According to r2SCAN+rVV10, BrK8O4 [C2/m] has a magnetic moment of 0.1 μB/atom. At the DFT (r2SCAN) level, C5Hf6O [C2/m] shows an elastic constant (C46) of 9.8 GPa. According to DFT (r2SCAN), DyNiSn [Pnma] has a mean Bader basin volume (Dy) of 17.1 Å³, a mean Bader basin volume (Ni) of 18.1 Å³ and a mean Bader basin volume (Sn) of 25.0 Å³. At the r2SCAN+U level, Cd2FeGeO4 [P1] shows an electron mass (at 6° from a) of 0.48 m_e, an electron mass (at 3° from [01−1]) of 0.95 m_e and an electron mass (at 6° from [1−1−1]) of 2.1 m_e. At the DFT (r2SCAN) level, AlLa2Pt6Si [Pmmn] shows a field gradient Vzz (La) of -1.55 ×10²¹ V/m², a field gradient's asymmetry (La) of 0.77, a quadrupole coupling size (La) of 7.73 MHz, a highest NQR line (La) of 1.55 MHz, a field gradient Vzz (Al) of -2.54 ×10²¹ V/m² and a field gradient's asymmetry (Al) of 0.02. According to DFT (r2SCAN), Hf2VAuN [P4/mmm] has a colour CIELAB (L*) of 76, a colour CIELAB (a*) of -1, a colour CIELAB (b*) of -4 and a colour CIELAB (C*) of 4. According to DFT (r2SCAN), Co5Ni3 [I-4m2] has a bulk modulus of 221 GPa. At the r2SCAN+rVV10 shifted to the HSE06 gap level, C11H10ClCuN3O2 [P-1] shows an onset of direct absorption at 1 per μm of 3.84 eV, a calculated onset above band gap of 0.81 eV, an onset of direct absorption at 10 per μm of 4.77 eV, a direct absorption at 589 nm of 0.00 per μm and an efficiency of an ideal solar cell 0.5 μm thick by direct absorption of 1.1 %. According to DFT (r2SCAN), CuEu2O14S2Te2 [P-1] has a log moment slope with log volume of 0.08 and a hydrostatic bulk modulus of 53.0 GPa. At the r2SCAN+rVV10 level, C6H12N2O8 [P21/c] shows a mean Bader charge (C) of 1.26 e, a mean Bader charge (H) of 0.41 e, a mean Bader charge (O) of -1.26 e and a mean Bader charge (N) of -1.17 e. According to hybrid DFT (HSE06), As2Rb2Sn [Ibam] has a calculated least direct gap of 1.87 eV, a calculated band gap with spin-orbit coupling of 1.58 eV and a calculated least direct gap with spin-orbit coupling of 1.79 eV. According to DFT (r2SCAN), Cu5Pt5Y2 [Pmmm] has an electrons per atom (filled shells, Y 4d) of 2.0, a band centre from the Fermi level (filled shells, Y 4d) of -3.17 eV, an electrons per atom (filled shells, Pt 5d) of 9.1, a band centre from the Fermi level (filled shells, Pt 5d) of -3.20 eV, an electrons per atom (filled shells, Cu 3d) of 9.7 and a band centre from the Fermi level (filled shells, Cu 3d) of -2.77 eV. At the DFT (r2SCAN) level, As2Bi3O10 [P-1] shows an electron mass (along [011]) of 9.3 m_e. According to r2SCAN+rVV10, H4I3P2 [C2/c] has an interband ε2 (3 eV) of 1.0 and an interband ε2 (5 eV) of 3.1. According to DFT (r2SCAN), Er3Pd8Sb4 [Fm-3m] has a unscreened plasma energy of free electrons of 2.53 eV, a lowest plasmon of 13.44 eV, a sunlight absorbed by an opaque piece of 46 %, a daylight through a 10 nm film of 38 % and a mean interband ε2 from 800 to 2500 nm of 36. According to r2SCAN+rVV10, AuO4V [Cc] has a shear modulus of 13.4 GPa, a Young's modulus of 35.1 GPa, a Poisson ratio of 0.32, a density of 5.77 g/cm³, a hydrostatic bulk modulus of 22.5 GPa and a universal anisotropy index of 9.4. At the DFT (r2SCAN) level, LaSr2Zn6 [P6/mmm] shows a mean Bader basin volume (Sr) of 20.1 Å³, a mean Bader basin volume (La) of 25.6 Å³ and a mean Bader basin volume (Zn) of 25.4 Å³. At the DFT (r2SCAN) level, Br4Na10O3 [I4/mmm] shows a mean Bader basin volume (Na) of 9.5 Å³, a mean Bader basin volume (O) of 21.5 Å³ and a mean Bader basin volume (Br) of 44.2 Å³. According to DFT (r2SCAN), O5OsSr [Cc] has a calculated least direct gap with spin-orbit coupling of 1.86 eV. According to r2SCAN+rVV10, KLi2ScI6 [R3] has a calculated band gap of 2.7 eV. According to r2SCAN + spin-orbit coupling, Sr2Cd(BO3)2 [C2/m] has a valence spin splitting of 0.00 meV, a valence spin splitting coefficient α of 0.00 eV Å, a conduction spin splitting of 0.00 meV and a conduction spin splitting coefficient α of 0.00 eV Å. At the r2SCAN shifted to the HSE06 gap level, O4Rb2Zn3 [C2/c] shows an onset of direct absorption at 1 per μm of 3.18 eV, a calculated onset above band gap of 0.04 eV, an onset of direct absorption at 10 per μm of 4.34 eV, a direct absorption at 589 nm of 0.00 per μm and an efficiency of an ideal solar cell 0.5 μm thick by direct absorption of 2.9 %. At the r2SCAN+rVV10 level, C10H14ClN5O4 [P21/m] shows a nearest neighbours (H–N) of 1.03 Å, a nearest neighbours (C–H) of 1.08 Å, a nearest neighbours (C–O) of 1.25 Å, a nearest neighbours (C–N) of 1.34 Å and a nearest neighbours (H–Cl) of 2.13 Å. At the r2SCAN+U shifted to the HSE06 gap level, CsO8S2V [R-3] shows a refractive index at long wavelengths of 1.65, an electronic permittivity of 2.71, a refractive index at 589 nm of 1.67, a birefringence at long wavelengths of 0.011, a birefringence at 589 nm of 0.014 and a Abbe number of 41. According to DFT (r2SCAN), GeRh3Zr2 [P63/mmc] has a volume of 16 Å³/atom. According to DFT (r2SCAN), Nb2Ni3Se8 [Pbam] has an energy above hull of 0.0 meV/atom, a cohesive energy of 4.32 eV/atom and a density of 5.88 g/cm³. At the DFT (r2SCAN) level, FeMoNb2 [P4/mmm] shows a mean Bader basin volume (Nb) of 15.1 Å³, a mean Bader basin volume (Mo) of 17.8 Å³ and a mean Bader basin volume (Fe) of 15.2 Å³. At the DFT (r2SCAN) level, BNiRu2Zr [P4/mmm] shows a site moments (Zr) of -0.08 μB, a site moments (Ni) of 0.38 μB and a site moments (Ru) of 0.31 μB. According to r2SCAN+U shifted to the HSE06 gap, BiMn2O6Sc [R3] has a refractive index at long wavelengths of 2.79, an electronic permittivity of 7.78, a refractive index at 589 nm of 3.08, a birefringence at long wavelengths of 0.043, a birefringence at 589 nm of 1.020 and an onset of direct absorption at 1 per μm of 1.78 eV. According to r2SCAN+U, Li2CuCoF6 [P21/c] has a mean Bader basin volume (Li) of 3.1 Å³, a mean Bader basin volume (Cu) of 9.2 Å³, a mean Bader basin volume (Co) of 9.1 Å³ and a mean Bader basin volume (F) of 13.0 Å³. At the r2SCAN+U+rVV10 level, Fr2NaMoI6 [Fm-3m] shows a sizes of spin moments (with spin-orbit coupling, Mo) of 2.53 μB. At the DFT (r2SCAN) level, Ru2MoGa [P4/mmm] shows a colour CIELAB (L*) of 80, a colour CIELAB (a*) of -1, a colour CIELAB (b*) of 2 and a colour CIELAB (C*) of 3.